Calculated properties

| Crystal | Symmetry | experiment | Method | Remark | Net magnetic moment [μB/atom] |
|---|---|---|---|---|---|
| Cr2SnTe5 | P21/m | - | r2SCAN+rVV10 | the magnetic order is undecided | 0.00 |
| Pb2ZrMoO6 | C2, no. 5 | - | r2SCAN+U | - | 0.00 |
| ZrFe5Ge | P6_3/mmc, no. 194 | - | r2SCAN meta-GGA | - | 0.00 |
| ZrPtGe | Pnma, no. 62 | - | r2SCAN+D4 | - | 0.00 |
| Sc2MnAlBi | Pmc2_1, no. 26 | - | r2SCAN+rVV10 | the magnetic order is undecided | 0.60 |
| Zr3NbRu4B8 | Pm, no. 6 | - | r2SCAN meta-GGA | - | 0.00 |
| CuCr2S3Br | R-3m, no. 166 | - | r2SCAN+rVV10 | - | 0.86 |
| Sr2GeO4 | P2_1/c, no. 14 | - | r2SCAN meta-GGA | - | 0.00 |
| Ta2Ru3 | C2/m, no. 12 | - | r2SCAN meta-GGA | - | 0.00 |
| FeCr2O4 | I4_1/amd, no. 141 | FeCr2O4 (spinel, Fd-3m): saturation moment per atom 0.12 μB (4.2 K, at 10 kOe) | r2SCAN+U+rVV10 | - | 0.29 |
| ZrMn2Fe6 | I4_1/amd, no. 141 | - | r2SCAN meta-GGA | - | 2.28 |
| Cu2IrO4 | P4_122, no. 91 | - | r2SCAN meta-GGA | - | 0.43 |
| InGaBiSb | R3m, no. 160 | - | r2SCAN+rVV10 | - | 0.00 |
| Fe2AlSb | P-6m2 | - | r2SCAN+rVV10 | - | 0.00 |
| Gd2PdAuSe5 | P-1, no. 2 | - | r2SCAN+rVV10 | the magnetic order is undecided | 0.01 |
| SrCaAg2Bi2 | P2_1/m, no. 11 | - | r2SCAN+rVV10 | - | 0.00 |
| Fe4S3 | I4/mmm, no. 139 | - | r2SCAN+rVV10 | - | 0.00 |
| Sc2CrMoN4 | C2, no. 5 | - | r2SCAN meta-GGA | - | 0.00 |
| YCo(BO3)2 | P-31c, no. 163 | - | r2SCAN+U | - | 0.00 |
| LiBO2 | Cc, no. 9 | - | r2SCAN meta-GGA | - | 0.00 |
| K4Fe3GaO8 | P-4, no. 81 | - | r2SCAN+U | - | 0.00 |
| NiAlAsSe | Pmmn | - | r2SCAN+rVV10 | - | 0.00 |
| Cr3SnS3 | Cm, no. 8 | - | r2SCAN meta-GGA | - | 0.00 |
| Sr2Cu3Co2N3 | Cmcm | - | r2SCAN meta-GGA | - | 0.00 |
| zinc-blende CaO | - | - | r2SCAN meta-GGA | - | 0.00 |
| kotoite-type Co3(BO3)2 | - | - | r2SCAN+U | the magnetic order is undecided | 0.27 |
| WO | P42/mmc | - | r2SCAN+U | - | 0.00 |
| MgTiN2 | R-3m | - | r2SCAN meta-GGA | - | 0.00 |
| Cu4WO5 | I-4, no. 82 | - | r2SCAN meta-GGA | - | 0.00 |
| CoNi8 | Cmcm, no. 63 | - | r2SCAN meta-GGA | - | 0.85 |
| Ir3Cu5 | P6_3/mmc, no. 194 | - | r2SCAN meta-GGA | - | 0.00 |
| Ag2Zn3O4 | P-42m | - | r2SCAN meta-GGA | - | 0.00 |